According to r2SCAN, L12 Fe3Pt (Pm-3m) (remark: doubtful: the cells may differ in a second way, such as a distortion that only some of them made, so their differences needn't come from the stated change) has a DOS within ~0.2 eV of E_F of 0.959 states/eV per atom.
At the SOGGA11 level, Pd2CoW2Si4 (P3m1, No. 156) shows a DOS within ~0.2 eV of E_F of 0.652 states/eV per atom.
According to SOGGA, Sn4NiPd (P4/mmm, No. 123) (uniaxial [001] strain of +0.75%) has a DOS within ~0.2 eV of E_F of 0.400 states/eV per atom, an energy difference ΔE with respect to the unstrained lattice of 0.333 meV per atom and a σ (uniaxial, tension positive) of 0.816 GPa.
According to r2SCAN, Cu5Zn2Ni (Pmmm, No. 47) has a DOS within ~0.2 eV of E_F of 0.355 states/eV per atom.